Computed values

trigonal Ga6N3P2As (P3m1, no. 156) (-2.4% biaxial strain in the (0001) plane) was studied in LDA, where its mean density of states in a window of roughly ±0.4 eV centred on EF equals 0.089 states/eV per atom.
Within RPBE, hexagonal GaCrP (P-62m, no. 189) (+0.8% uniaxial strain along [1-100]) is found to have a mean density of states in a window of roughly ±0.2 eV centred on EF of 0.722 states/eV per atom, a spin polarization around the Fermi energy of -4.13 % and a largest local magnetic moment (spin contribution) of 0.813 μ_B.